Computed values

molybdenum diboride (P6$_3$/mmc), neutral Mo vacancy (V$_\text{Mo}$), supercell of 48 atoms by rev-vdW-DF2 -> density of states within about 0.4 eV of the Fermi energy 0.280 states/eV per atom
In2AlAsSb2 (P3m1), (11-20) surface, 6.7 Å film by PET-MAD-S 1.6+D3(BJ) (machine-learned potential) -> surface energy per unit area 0.68 J/m²
Al$_2$AsBi (P3m1) by DFT (PBE) -> average volume per atom 28.1 Å³ per atom
SnPtS$_2$Se$_2$ (P2/m), freestanding sheet, 1L nanosheet by HSE06@PBE -> theoretical minimum direct band gap 2.273 eV
Janus SnSSe, freestanding sheet, 4 ML by PBE+D3(BJ) -> harmonic mean of the directional hole effective masses 0.426 m₀
ZB gallium arsenide, (110) face, film 16.3 angstroms in thickness by HSE06@PBE -> theoretical minimum direct band gap 1.255 eV [experimental value: bulk GaAs (F-43m): band gap = 1.42 eV (298 K, direct)]
BaSrO$_2$ (R$\bar{3}$m), (11$\bar{2}$0) face, film 3.8 angstroms in thickness by rigid-ion Morse (force field) -> surface energy per unit area 0.96 J/m²
CuBiOTe (P4/nmm), neutral O vacancy (V$_\text{O}$), supercell of 32 atoms by DFT (PBEsol) -> average displacement of first-nearest-neighbor atoms away from the defect site -0.027 Å, largest displacement of a host atom 0.155 Å